Within r²SCAN, VFeCoGa (F-43m) (+0.8% uniaxial strain along [001]) (remark: doubtful) is found to have a density of states N(E) averaged over approximately EF ± 0.2 eV of 0.619 states/eV per atom, a ⟨vF⟩ of 2.052 10⁵ m/s, a spin polarization around the Fermi energy of 56.52 %, a maximum local spin moment of 1.148 μB, an elastic strain energy of 0.284 meV per atom and an axial stress under uniaxial loading (tensile positive) of 0.876 GPa.
Within MS-B86bl, TaReGe (P-62m) (remark: doubtful: it includes the strain energy of another functional's geometry) is found to have a heat of formation of -0.20 eV per atom.
VSCl (#12) (-2.4% uniaxial strain along [010], other dimensions held) was studied in r²SCAN+D3(BJ), where its mean distance to the closest neighbouring atom equals 2.326 Å, its shortest center-to-vertex distance in the S coordination polyhedron equals 2.267 Å and its maximum distance from S to its first-shell neighbors equals 2.272 Å.
Cr2Te2ClI (#25) was studied in rev-vdW-DF2, where its density of states N(E) averaged over approximately EF ± 0.2 eV equals 0.265 states/eV per atom, its spin polarization around the Fermi energy equals 73.48 % and its maximum local spin moment equals 3.099 μB.
ordered Ta0.2Nb0.8W (#123) was studied in PET-MAD-S 1.6 (machine-learned potential), where its heat of formation equals -0.03 eV per atom.
Within GGA-PBEsol, Sn3Si3C4Ge2 (P3m1) (at 1 GPa) is found to have a density of states N(E) averaged over approximately EF ± 0.4 eV of 0.138 states/eV per atom.
Within mBJ, Sn8TeO7 (#8) is found to have a harmonic mean of the directional hole effective masses of 0.844 m₀.
Bi2SnAgTe4 (#10) (at 8 GPa) was studied in r²SCAN, where its maximum distance from Bi to its first-shell neighbors equals 3.115 Å and its volume change equals -11.75 %.